Simulation summary

| Crystal | Space group | System | Theory | Remark | Surface energy σ [J m-2] |
|---|---|---|---|---|---|
| Mg4Al11Ge4BN20 | P1 | (101) surface | r2SCAN meta-GGA | - | 2.0 |
| Tl2MgNiAl10F36 | P-1 | (011) surface | r2SCAN meta-GGA | - | 0.9 |
| TlFeOF2(100) slab | #123 | - | r²SCAN+U | - | 0.3 |
| NaYB8(201) slab | #65 | - | r2SCAN meta-GGA | - | 1.7 |
| Ba8Bi10O27 | R-3 | (2-1-13) surface | r2SCAN meta-GGA | perhaps lowered by a distortion | 0.5 |
| Mg2SnGeSb4 | I-4 | (213) surface | r2SCAN meta-GGA | may be polar | 0.6 |
| MgMnO3 | R-3 | (10-17) surface | r²SCAN+U | - | 1.4 |
| BiReO4(110) slab | #63 | - | r2SCAN meta-GGA | - | 1.0 |
| BiRh3S6 | P-31c | (0001) surface | r²SCAN+rVV10 | - | 0.5 |
| HfGeTe(001) slab | #129 | - | r2SCAN meta-GGA | - | 0.1 |
| SrInSn4 | Cmmm | (110) surface | DFT (PBEsol) | - | 0.5 |
| Ti6Si2B | P-62m | (21-30) surface | r2SCAN meta-GGA | - | 2.5 |
| WC-type HfS | P-6m2 | (10-11) surface | r2SCAN meta-GGA | - | 1.8 |
| ZrCuZn2(311) slab | #225 | - | r2SCAN meta-GGA | perhaps lowered by a distortion | 1.4 |
| PF3(10-10) slab | #186 | - | r²SCAN+rVV10 | - | 0.1 |
| ZnPbP8(010) slab | #63 | - | r2SCAN meta-GGA | - | 0.1 |
| BaCu2(0001) slab | #191 | - | r2SCAN meta-GGA | - | 0.8 |
| La3Co8 | Im-3m | (100) surface | r2SCAN meta-GGA | - | 1.1 |
| CdZnSb4 | P212121 | (103) surface | r2SCAN meta-GGA | perhaps lowered by a distortion | 0.4 |
| SnGe3B12 | Ima2 | (101) surface | r2SCAN meta-GGA | may be polar | 2.1 |
| Zr3GeO8 | I-42m | (001) surface | r2SCAN meta-GGA | - | 1.3 |
| Ag4AsPSe6 | Cm | (11-1) surface | r2SCAN meta-GGA | - | 0.2 |
| Dy2RhAg(110) slab | #225 | - | r2SCAN meta-GGA | - | 1.1 |
| mitrofanovite Pt3Te4 | R-3m | (0001) surface | r²SCAN+D4 | - | 0.3 |
| Sc2RhIr | P4/mmm | (111) surface | DFT (PBEsol) | - | 2.0 |
| kyanite (Al2SiO5) | - | (101) surface plane | r2SCAN meta-GGA | - | 1.5 |
| NbMoSi4(110) slab | #123 | - | r2SCAN meta-GGA | - | 2.1 |
| In4As3Te | I-42m | (102) surface | r²SCAN+rVV10 | - | 0.5 |
| Ta3W2B | Cmcm | (101) surface | r2SCAN meta-GGA | - | 3.1 |
| BaNb3O6(0001) slab | #182 | - | r2SCAN meta-GGA | - | 0.9 |
| ordered Ga0.5Al0.5As(01-13) slab | #156 | - | r²SCAN+rVV10 | - | 1.0 |
| LiScS2(10-17) slab | #166 | - | r2SCAN meta-GGA | - | 0.5 |